We ran r²SCANh on rhombohedral InTaO$_3$ [#148] (remark: without LO-TO splitting) and found that its ω$_{max}$(Γ) is 775 cm^-1. We ran HSE06 on orthorhombic Rb$_2$In$_2$TeS$_3$ [#42] and found that its calculated smallest direct gap is 2.91 eV. We ran Boltzmann equation in PET-MAD, on a structure that the potential relaxed and DFT didn't on orthorhombic Rb$_2$Sr$_3$Sb$_4$ [#62] (temperature: 300) and found that its mean lattice thermal conductivity κ$_L$ at 300 K (BTE, machine learning potential) is 0.83 W/(m·K), its largest eigenvalue of the κ$_l$ tensor at 300 K (MLIP + BTE) is 0.84 W/(m·K), its smallest principal value of the MLIP-based BTE lattice thermal conductivity tensor at 300 K is 0.83 W/(m·K), its highest-to-lowest directional ratio of lattice thermal conductivity κ$_l$ at 300 K obtained by solving the BTE with a machine learning potential (MLP) is 1.01, its isotopically pure mean κ$_L$ at 300 K (MLIP, BTE) is 0.83 W/(m·K) and its phonon ⟨Γ/ω⟩ at 300 K (MLIP, BTE) is 2.10 %. We ran r2SCAN on hexagonal VOs$_7$ [#187] and found that its calculated energy band gap is 0.00 eV. When CdMn5Al4As4Se6 [R3m] is calculated with Boltzmann equation in r²SCAN (remark: without scattering by spins), the κ$_{ph}$ anisotropy (most conductive over least conductive direction) at T = 300 K in r2SCAN is 2.5, the lowest directional κ$_L$ at 300 K (r2SCAN) is 3.68 W/(m·K) and the BTE-calculated mean phonon thermal conductivity κ$_{ph}$ at 300 K using the r²SCAN functional is 7.44 W/(m·K). When CrV3N4 [P-6m2] is calculated with r2SCAN, the modulus of elasticity in shear is 283 GPa and the modulus of elasticity is 673 GPa. We ran r²SCAN with independent particles and HSE06's gap, where absorption reaches 1 per μm on monoclinic Cu$_4$Mg$_2$HfTiO$_8$ [#5] (gap: HSE06, wavelength: 589, thickness: 500) (remark: by direct transitions alone, 0.08 eV above the indirect gap) and found that its photon energy at which the absorption coefficient reaches 1 μm⁻¹ is 2.94 eV. We ran r2SCAN on YMg2 [I4/mmm] and found that its majority-minus-minority spin polarisation of the current is 0.00 %, its smallest unscreened plasma frequency for any polarisation direction is 4.48 eV, its max. eigenvalue of the ω$_p$ tensor is 5.02 eV, its product of bulk resistivity and electron mean free path is 12.9 10⁻¹⁶ Ω m², its product of bulk resistivity and mean free path along the most favourable axis is 12.5 10⁻¹⁶ Ω m² and its ρλ figure of merit along the least favorable axis is 13.6 10⁻¹⁶ Ω m². When monoclinic SiB$_4$O$_8$ [#5] is calculated with r2SCAN, the K$_0$ is 190 GPa. When ZrFeRuSn [F-43m] is calculated with r²SCAN+rVV10, the volumetric mass density is 9.58 g/cm³, the formation energy ΔE$_{cp}$ relative to the most competing phases is 148 meV/atom, the atomization energy per atom is 5.62 eV per atom and the total DOS at the Fermi energy is 0.00 per eV per atom. We ran r2SCAN on a ($\bar{2}$12)-oriented triclinic Mg$_4$Zr$_{13}$O$_{30}$ surface [#2] and found that its surface energy γ is 1.00 J/m². We ran Boltzmann equation in PET-MAD, on a structure that the potential relaxed and DFT didn't on tetragonal LiCaN [#131] (temperature: 300) and found that its off-diagonal share of the lattice thermal conductivity at 300 K in an MLIP-based BTE calculation is 2.83 %, its relative contribution of four-phonon processes to the scattering of heat-carrying modes at 300 K, from the Boltzmann transport equation with a machine-learned potential is 6.9 %, its phonon mean free path at 50% cumulative lattice thermal conductivity at 300 K (BTE, machine-learning potential) is 18.0 nm, its 300 K lattice thermal conductivity (LTC) along a from the Peierls–Boltzmann equation using a machine-learned potential is 13.95 W/(m·K), its κ$_{lat}$ along the b axis at 300 K from the phonon Boltzmann equation with a machine-learned potential is 13.95 W/(m·K) and its MLIP-based BTE lattice thermal conductivity along c at 300 K is 10.00 W/(m·K). When tetragonal KBeN [#139] is calculated with r2SCAN, the E$_f$ is -0.56 eV per atom. We ran r²SCAN+rVV10 on the (01-13) surface of GaAlAs2 [P3m1] and found that its surface energy γ is 0.99 J/m². We ran r2SCAN on B2 MnNi [#221] and found that its modulus of elasticity in shear is 70 GPa and its modulus of elasticity is 183 GPa. When monoclinic CsYNi$_4$Hf$_4$Te$_{10}$ [#8] is calculated with r2SCAN, the volumetric mass density is 5.56 g/cm³, the formation energy ΔE$_{cp}$ relative to the most competing phases is 38 meV/atom and the atomization energy per atom is 4.53 eV per atom. We ran r2SCAN on rhombohedral Ta$_{12}$C$_7$N [#146] and found that its volumetric mass density is 14.82 g/cm³, its formation energy ΔE$_{cp}$ relative to the most competing phases is 69 meV/atom, its atomization energy per atom is 8.34 eV per atom and its total DOS at the Fermi energy is 0.50 per eV per atom. We ran r2SCAN on monoclinic Mg$_2$HgZnSb$_4$ [#7] and found that its E$_f$ is -0.18 eV per atom. When In3PS4 [I-43m] is calculated with r2SCAN, the volumetric mass density is 3.93 g/cm³ and the atomization energy per atom is 3.12 eV per atom. We ran HSE06, with r²SCAN's spin-orbit correction on monoclinic HfW$_2$O$_8$ [#15] (wavelength: 193, thickness: 1200, diameter: 40, bias: 3, gap: HSE06, bands: semilocal) and found that its calculated photodiode band gap is 4.40 eV. When rhombohedral Sc$_3$InO$_6$ [#146] (temperature: 900, carriers: electrons, doping: 19) is calculated with r2SCAN, the P-wave modulus M as provided to AMSET is 295 GPa. When orthorhombic ReMn$_2$B [#63] is calculated with r2SCAN, the volumetric mass density is 11.63 g/cm³, the formation energy ΔE$_{cp}$ relative to the most competing phases is -2 meV/atom, the atomization energy per atom is 5.30 eV per atom and the total DOS at the Fermi energy is 0.32 per eV per atom. When tetragonal ScPTe [#129] is calculated with r²SCAN+D4, the V/N is 22.5 Å³ per atom. When rhombohedral AgRh$_3$Se$_8$ [#148] is calculated with r²SCAN+rVV10, with independent particles, the 365 nm k value of the film is 2.44 and the film refractive index at 365 nm is 2.90.